[GFN1-xTB (tight binding)] B2NAs [C2/m], -1% biaxial strain in the (001) plane: density of states within about 0.2 eV of the Fermi level = 0.094 states/eV per atom, energy relative to the unstrained cell = 1.922 meV/atom, mean in-plane stress, positive in tension = -3.076 GPa
[LAK] Co2Si [P63/mmc]: density of states within about 0.2 eV of the Fermi level = 0.678 states/eV per atom
[DFT (PBE)] NiSi2 [Fm-3m]: density of states within about 0.2 eV of the Fermi level = 0.304 states/eV per atom, mean Fermi velocity = 6.869 10⁵ m/s, shear modulus (Hill average) = 47.27 GPa, Young's modulus (Hill average) = 127.8 GPa, elastic constant C11 = 179.2 GPa, elastic constant C12 = 126.0 GPa
[WC] LiAs [P4/mmm]: density of states within about 0.2 eV of the Fermi level = 0.249 states/eV per atom, mean Fermi velocity = 13.46 10⁵ m/s
[vdW-DF-C09] Sr2SbVO6 [Pm], +2% uniaxial strain along [100]: density of states within about 0.2 eV of the Fermi level = 0.174 states/eV per atom, spin polarisation near the Fermi level = 70.24 %, largest spin moment on one atom = 0.638 μB
[AM05] α-NiS, +3.6% biaxial strain in the (0001) plane, other dimensions held: density of states within about 0.2 eV of the Fermi level = 0.765 states/eV per atom, mean Fermi velocity = 3.151 10⁵ m/s
[DFT (PBEsol)] FeB-type HfSi, +3% shear strain between [001] and [010]: density of states within about 0.2 eV of the Fermi level = 0.218 states/eV per atom, energy relative to the unstrained cell = 3.982 meV/atom, shear stress = 2.567 GPa
[DFT (PBE)] WReO6 [P4/mmm], at 6 GPa: density of states within about 0.2 eV of the Fermi level = 0.167 states/eV per atom
[WC+SOC] Ru [Fm-3m]: density of states within about 0.2 eV of the Fermi level = 1.092 states/eV per atom, mean Fermi velocity = 6.651 10⁵ m/s
[WC] Ti4O5 [I4/m], at 6 GPa: density of states within about 0.2 eV of the Fermi level = 0.425 states/eV per atom
[r2SCAN meta-GGA] W7Re [C2/m]: density of states within about 0.2 eV of the Fermi level = 0.538 states/eV per atom
[DFT (PBE)] YPt2InP [P4/nmm], at 10 GPa: density of states within about 0.2 eV of the Fermi level = 0.542 states/eV per atom
[vdW-DF2] AlNbRu6 [P4/mmm]: density of states within about 0.2 eV of the Fermi level = 1.279 states/eV per atom
[vdW-DF-C09] TiWC2 [R-3m]: density of states within about 0.2 eV of the Fermi level = 0.310 states/eV per atom, mean Fermi velocity = 6.019 10⁵ m/s
[optB88-vdW] TiAlAs [Fdd2], +3.6% biaxial strain in the (001) plane, other dimensions held: density of states within about 0.2 eV of the Fermi level = 0.387 states/eV per atom, energy relative to the unstrained cell = 35.81 meV/atom, mean in-plane stress, positive in tension = 9.157 GPa
[r2SCAN meta-GGA] GeCSi6 [Cm], -3.6% biaxial strain in the (100) plane: density of states within about 0.2 eV of the Fermi level = 0.093 states/eV per atom, energy relative to the unstrained cell = 34.82 meV/atom, mean in-plane stress, positive in tension = -8.792 GPa